{"formula": "BaIrAs₃", "sg": "I4mm", "xc": "DFT-r2SCAN", "shear modulus [GPa]": 48, "E [GPa]": 124}
{"formula": "CdAl2SeS3", "sg": "Pnma", "case": "P on S's site", "xc": "r2SCAN, against HSE06's band edges", "dopant acceptor ionization energy EA − EV [eV]": 0.67, "depth of the defect's deepest level from the nearer band edge [eV]": 0.67}